Computed values

## LaTh2PS4 in Pna2_1
r2SCAN+rVV10 results
computed lowest direct bandgap: 0.97 eV

## BaBe2N2 in I4/mcm
HSE06 results
computed lowest direct bandgap: 2.39 eV
ρ_calc: 4.58 g/cm³
energy relative to competing phases: -112 meV atom⁻¹

## Sr2PdGe2O7 in C2/c
r2SCAN results
computed lowest direct bandgap: 2.22 eV

## RuMo2Se4 in P-1
PBEsol results
computed lowest direct bandgap: 0.34 eV
experimental value: RuMo2Se4 (Chevrel phase, R-3): band gap = 1.3 eV